Computed values

single Cu adatom on fcc Co(111); RPBE; adatom–Co bond length (shortest) at the lowest-barrier diffusion transition state: 2.37 angstrom; height h at the TS of the most favorable hop, above the top atom of the clean surface: 1.95 angstrom; Bader charge at the transition state for the most favourable hop: 0.01 e; absolute value of the Hirshfeld-projected spin moment on the adatom, easiest-hop TS: 0.06 μB